When a Ca–Ta defect pair (CaHf–TaHf) in monoclinic hafnium oxide (charge -2, spin 1/2, about C1 symmetry, nucleus: O with 1 Hf at 1.98 Å, 1 Ta at 1.99 Å and 1 Ca at 2.33 Å, 1.99 Å from the atom with the most spin) is calculated with PBEsol on HSE06 geometries, the isotropic ¹⁷O HFCC is 5.29 MHz, the ¹⁷O anisotropic HFCC A_aniso (A∥ = A_iso + 2A_aniso) is -2.79 MHz and the site spin magnetisation (Voronoi-cell integration) is 0.040 electrons.